Calculated properties

Q: What does r2SCAN give for BaAu2 in P6/mmm (remark: doubtful)?
A: The electronic DOS in a window of about ±0.2 eV centered on the Fermi energy is 0.283 states/eV per atom.

Q: What does PBE give for Nb1 Si6 Ta2 in C222?
A: The electronic DOS in a window of about ±0.2 eV centered on the Fermi energy is 0.370 states/eV per atom.

Task: estimate the PBEsol result for Al5 Co2 Cu1 Mn1 Pt1 in Pm.
Answer: electronic DOS in a window of about ±0.2 eV centered on the Fermi energy 0.534 states/eV per atom, spin polarisation near the Fermi level 1.40 % and largest atomic spin magnetic moment 1.325 μB

Task: estimate the PBEsol result for Ir1 La2 Sn4 in Amm2 (ε$_{biax}$ = +1% in the (010) plane).
Answer: electronic DOS in a window of about ±0.2 eV centered on the Fermi energy 0.555 states/eV per atom, total energy per atom referenced to zero strain 1.688 meV per atom and mean in-plane stress (negative in compression) 1.195 GPa

Task: estimate the vdW-DF-cx result for β-SrSi$_2$ in I4$_1$/amd.
Answer: electronic DOS in a window of about ±0.2 eV centered on the Fermi energy 0.278 states/eV per atom

Task: estimate the PBEsol result for shandite-type Ni$_3$Sn$_2$S$_2$ (ε$_{biax}$ = +2% in the (11-20) plane).
Answer: electronic DOS in a window of about ±0.2 eV centered on the Fermi energy 0.536 states/eV per atom, total energy per atom referenced to zero strain 5.626 meV per atom and mean in-plane stress (negative in compression) 2.780 GPa

Q: What does LDA give for Ge2 Si4 W3 in Fmm2 (+2.4% uniaxial strain parallel to [010]) (remark: doubtful)?
A: The electronic DOS in a window of about ±0.2 eV centered on the Fermi energy is 0.127 states/eV per atom.

Task: estimate the revTPSS result for SrCaAl4Si4 in P2/m (-1% biaxial strain in the (001) plane) (remark: doubtful).
Answer: electronic DOS in a window of about ±0.2 eV centered on the Fermi energy 0.109 states/eV per atom